Cs2SnCl2I2 (I4/mmm), (100) surface, 5.5 Å film; HSE06; valence band maximum below the vacuum level: 5.59 eV
TeSe2, S substituting for Se in a sheet, 1 in 24; HSE06; valence band maximum below the vacuum level: 6.04 eV
tetragonal PbSn4S5 (lead tin sulfide) (I4), (100) surface plane, 9.1-Å-thick slab; HSE06; valence band maximum below the vacuum level: 4.95 eV
BeZn3Se4 (I-42m), (100) surface, 11.0 Å film; HSE06; valence band maximum below the vacuum level: 6.60 eV